DFT results

Calculations on a (010)-oriented surface of WLiNa3O5 (#2) (11.4 Å slab) with r2SCAN+D3(BJ) yield an ionization energy of 4.64 eV. With HSEsol, we obtain for a (010)-oriented surface of CaBaO2 (#62) (9.2 Å slab) an ionization energy of 2.92 eV. With HISS, we obtain for a sheet of VTe2H (R3m) (1 layer) an ionization energy of 5.40 eV. With DFT-HSE06, we obtain for a nanosheet of SiP an ionization energy of 6.43 eV. Calculations on a (010)-oriented surface of CdMgSe2 (#8) (6.4 Å slab) with DFT-r2SCAN yield an ionization energy of 6.12 eV. Calculations on a (001)-oriented surface of monoclinic ZnAs2 (3.9 Å slab) with optB88-vdW yield an ionization energy of 5.28 eV. Calculations on a (11-20)-oriented surface of ScAcTeO6 (#149) (10.7 Å slab) with HISS yield an ionization energy of 8.20 eV. With HISS, we obtain for a (010)-oriented surface of Zn2SrF6 (#12) (6.0 Å slab) an ionization energy of 9.49 eV.